Computed values

At the B2GP-PLYP-D3(BJ)//ωB97X-D3(BJ) level, the gas-phase dissociative ionization e⁻ + Ru(allyl)Cl(CO)3 → Ru(allyl)Cl(CO)2 + CO⁺ + 2 e⁻ (remark: not checked against measurements) shows a thermochemical onset at 0 K of 15.64 eV.
According to ωB97M-V//ωB97X-D3(BJ), the gas-phase dissociative electron attachment e⁻ + GaMe2(SiH3) → GaMe2 + SiH3⁻ (remark: not checked against measurements) has a thermochemical onset at 0 K of 1.52 eV.
According to PBE0-D3(BJ)//ωB97X-D3(BJ), Br⁻ formation from gaseous FeBr2 by electron-induced ion-pair dissociation, leaving FeBr⁺ (remark: not checked against measurements) has a thermochemical onset at 0 K of 8.62 eV.
At the r2SCAN-D4//ωB97X-D3(BJ) level, the gas-phase dissociative ionization e⁻ + NbMe2 → NbMe⁺ + CH3 + 2 e⁻ (remark: not checked against measurements) shows a thermochemical onset at 0 K of 9.41 eV.
At the ωB97M-V//ωB97X-D3(BJ) level, the gas-phase dissociative electron attachment e⁻ + Ni(MeCp)F → Ni(MeCp)⁻ + F (remark: not checked against measurements; a ground state's spin is unsure) shows a thermochemical onset at 0 K of 4.57 eV.
According to r2SCAN-D4//ωB97X-D3(BJ), Cl atom elimination from CCl2Br2 upon gas-phase electron capture to leave the CClBr2⁻ anion (remark: not checked against measurements) has a thermochemical onset at 0 K of 0.56 eV.
At the CCSD(T)//ωB97X-D3(BJ) level, gas-phase negative ion formation via e⁻ + GeHF2Cl → GeF2Cl + H⁻ (remark: not checked against measurements) shows a thermochemical onset at 0 K of 2.88 eV.
According to r2SCAN-D4//ωB97X-D3(BJ), the gas-phase ion-pair formation e⁻ + 2-C5F8 → C2F5⁺ + CF3CC⁻ + e⁻ (parent molecule: octafluoro-2-pentyne) (remark: not checked against measurements) has a thermochemical onset at 0 K of 10.36 eV.
At the PBE0-D3(BJ)//ωB97X-D3(BJ) level, the gas-phase dissociative electron attachment e⁻ + ClO2 → ClO⁻ + O (remark: not checked against measurements) shows a thermochemical onset at 0 K of 0.50 eV.
According to r2SCAN-D4//ωB97X-D3(BJ), the gas-phase ion-pair formation e⁻ + Ta(O)H(OiPr)2 → TaO(OiPr)2⁺ + H⁻ + e⁻ (remark: not checked against measurements) has a thermochemical onset at 0 K of 9.66 eV.
According to ωB97M-V//ωB97X-D3(BJ), the gas-phase ion-pair formation e⁻ + BHCl → BH⁺ + Cl⁻ + e⁻ (remark: not checked against measurements) has a thermochemical onset at 0 K of 10.55 eV.
According to ωB97M-V//ωB97X-D3(BJ), Cl atom elimination from YHCl2 upon gas-phase electron capture to leave the YHCl⁻ anion (remark: not checked against measurements) has a thermochemical onset at 0 K of 4.26 eV.
At the B2GP-PLYP-D3(BJ)//ωB97X-D3(BJ) level, the dissociative (e,2e) reaction of gas-phase NiPr2 leading to neutral (CH3)2CHNC(CH3)2 and the H⁺ ion (parent molecule: diisopropylaminyl radical) (remark: not checked against measurements) shows a thermochemical onset at 0 K of 14.71 eV.
According to PBE0-D3(BJ)//ωB97X-D3(BJ), the gas-phase dissociative electron attachment e⁻ + Ti(CH2SiMe3)Cl3 → Ti(CH2SiMe3)Cl2⁻ + Cl (remark: not checked against measurements) has a thermochemical onset at 0 K of 2.53 eV.
According to r2SCAN-D4//ωB97X-D3(BJ), gas-phase BF⁺ production via e⁻ + BF(OH2) → BF⁺ + H2O + 2e⁻ (remark: not checked against measurements; the neutral has a lower form) has a thermochemical onset at 0 K of 10.76 eV.
According to B2GP-PLYP-D3(BJ)//ωB97X-D3(BJ), Cl atom elimination from ZrH2Cl upon gas-phase electron capture to leave the ZrH2⁻ anion (remark: not checked against measurements; a structure keeps a stray imaginary mode; spin-contaminated) has a thermochemical onset at 0 K of 4.81 eV.
At the r2SCAN-D4//ωB97X-D3(BJ) level, gas-phase negative ion formation via e⁻ + OsOCl → OsCl + O⁻ (remark: not checked against measurements) shows a thermochemical onset at 0 K of 4.81 eV.
At the B2GP-PLYP-D3(BJ)//ωB97X-D3(BJ) level, the gas-phase dissociative electron attachment e⁻ + Zr(MeCp)Me → ZrMe + MeCp⁻ (remark: not checked against measurements; a ground state's spin is unsure; spin-contaminated) shows a thermochemical onset at 0 K of 3.05 eV.
At the CCSD(T)//ωB97X-D3(BJ) level, gas-phase H⁺ formation via e⁻ + ScH → Sc + H⁺ + 2e⁻ (remark: not checked against measurements; a ground state's spin is unsure) shows a thermochemical onset at 0 K of 15.87 eV.
According to ωB97M-V//ωB97X-D3(BJ), the gas-phase dissociative electron attachment e⁻ + SiF3(OiPr) → SiF3 + OiPr⁻ (remark: not checked against measurements) has a thermochemical onset at 0 K of 3.77 eV.
At the r2SCAN-D4//ωB97X-D3(BJ) level, the gas-phase ion-pair formation e⁻ + SiCl(NMe2)3 → Si(NMe2)3⁺ + Cl⁻ + e⁻ (remark: not checked against measurements) shows a thermochemical onset at 0 K of 6.39 eV.
At the r2SCAN-D4//ωB97X-D3(BJ) level, the gas-phase dissociative electron attachment e⁻ + SiMe2(NMe2)2 → SiMe(NMe2)2 + CH3⁻ (remark: not checked against measurements) shows a thermochemical onset at 0 K of 3.70 eV.
At the ωB97M-V//ωB97X-D3(BJ) level, gas-phase CoF(CO)2⁺ production via e⁻ + CoF(CO)3 → CoF(CO)2⁺ + CO + 2e⁻ (remark: not checked against measurements; far from the other functionals; a ground state's spin is unsure) shows a thermochemical onset at 0 K of 9.07 eV.
At the r2SCAN-D4//ωB97X-D3(BJ) level, the gas-phase dissociative ionization e⁻ + MgMeCl → MgCl + CH3⁺ + 2 e⁻ (remark: not checked against measurements) shows a thermochemical onset at 0 K of 12.61 eV.
According to PBE0-D3(BJ)//ωB97X-D3(BJ), the dissociative (e,2e) reaction of gas-phase ZnCl(NiPr2) leading to neutral Zn(NiPr2) and the Cl⁺ ion (remark: not checked against measurements) has a thermochemical onset at 0 K of 17.60 eV.
At the PBE0-D3(BJ)//ωB97X-D3(BJ) level, H⁻ formation from gaseous SnHBr2 by electron-induced ion-pair dissociation, leaving SnBr2⁺ (remark: not checked against measurements) shows a thermochemical onset at 0 K of 9.88 eV.
At the PBE0-D3(BJ)//ωB97X-D3(BJ) level, the gas-phase dissociative ionization e⁻ + Zr(MeCp)2(OMe) → Zr(MeCp)2 + OCH3⁺ (rearranged) + 2 e⁻ (remark: not checked against measurements) shows a thermochemical onset at 0 K of 11.95 eV.
At the r2SCAN-D4//ωB97X-D3(BJ) level, the gas-phase ion-pair formation e⁻ + BF3(OMe2) → BF3⁻ + Me2O⁺ + e⁻ (remark: not checked against measurements) shows a thermochemical onset at 0 K of 10.46 eV.
At the PBE0-D3(BJ)//ωB97X-D3(BJ) level, Br⁻ formation from gaseous COBr2 by electron-induced ion-pair dissociation, leaving COBr⁺ (remark: not checked against measurements) shows a thermochemical onset at 0 K of 7.60 eV.
According to r2SCAN-D4//ωB97X-D3(BJ), the dissociative (e,2e) reaction of gas-phase ZnClBr leading to neutral ZnCl and the Br⁺ ion (remark: not checked against measurements) has a thermochemical onset at 0 K of 15.67 eV.
At the PBE0-D3(BJ)//ωB97X-D3(BJ) level, the gas-phase dissociative ionization e⁻ + GeMeBr3 → GeBr3 + CH3⁺ + 2 e⁻ (remark: not checked against measurements) shows a thermochemical onset at 0 K of 13.06 eV.
At the PBE0-D3(BJ)//ωB97X-D3(BJ) level, the gas-phase dissociative electron attachment e⁻ + GeCl3(NMe2) → GeCl2(NMe2)⁻ + Cl (remark: not checked against measurements) shows a thermochemical onset at 0 K of 0.79 eV.